Formula & Space group & Method & Result \\
\hline
Br$_{4}$NdTl & #15 & r2SCAN+rVV10 & nearest-neighbour bond length d(Nd–Br) 2.82 Å; nearest-neighbour bond length d(Tl–Br) 3.22 Å \\
KBaAs & P63/mmc & r2SCAN+rVV10 & nearest-neighbour bond length d(Ba–As) 3.27 Å; closest K–K contact distance 3.53 Å \\
Ba$_{2}$InSbTe$_{5}$ & #36 & r2SCAN+rVV10 & nearest-neighbour bond length d(In–Te) 2.76 Å; nearest-neighbour bond length d(Sb–Te) 2.85 Å; nearest-neighbour bond length d(Ba–Te) 3.47 Å \\
CH$_{3}$CeO$_{7}$S & #76 & r2SCAN+U & nearest-neighbour bond length d(H–O) 0.97 Å; nearest-neighbour bond length d(H–C) 1.10 Å; nearest-neighbour bond length d(C–O) 1.26 Å; nearest-neighbour bond length d(S–O) 1.47 Å; nearest-neighbour bond length d(Ce–O) 2.40 Å \\
Cs$_{3}$CuK$_{2}$Sb$_{2}$ & #166 & r2SCAN+rVV10 & nearest-neighbour bond length d(Cu–Sb) 2.49 Å; nearest-neighbour bond length d(K–Sb) 3.57 Å; nearest-neighbour bond length d(Cs–Cu) 3.63 Å; nearest-neighbour bond length d(Cs–K) 3.81 Å \\
Cu$_{5}$TiZn$_{2}$ & #139 & r2SCAN & nearest-neighbour bond length d(Cu–Zn) 2.50 Å; closest Cu–Cu contact distance 2.55 Å; nearest-neighbour bond length d(Ti–Cu) 2.55 Å \\
Al$_{12}$CoMg$_{16}$ & #8 & r2SCAN & nearest-neighbour bond length d(Co–Al) 2.49 Å; closest Al–Al contact distance 2.63 Å; nearest-neighbour bond length d(Mg–Co) 2.74 Å; nearest-neighbour bond length d(Mg–Al) 2.80 Å \\
LaRh$_{4}$Y$_{3}$ & #166 & r2SCAN & nearest-neighbour bond length d(Y–Rh) 2.90 Å; nearest-neighbour bond length d(La–Rh) 3.01 Å \\
LuOPZn & #166 & r2SCAN & nearest-neighbour bond length d(Lu–O) 2.20 Å; nearest-neighbour bond length d(Zn–P) 2.34 Å \\
PtY$_{3}$Zn$_{2}$ & #164 & r2SCAN & nearest-neighbour bond length d(Y–Zn) 3.00 Å; nearest-neighbour bond length d(Y–Pt) 3.02 Å \\
Ga$_{4}$In$_{5}$ & #12 & r2SCAN & closest Ga–Ga contact distance 2.61 Å; nearest-neighbour bond length d(In–Ga) 2.88 Å \\
RhSi$_{2}$V$_{5}$ & #115 & r2SCAN & closest V–V contact distance 2.30 Å; nearest-neighbour bond length d(V–Rh) 2.36 Å; nearest-neighbour bond length d(V–Si) 2.59 Å \\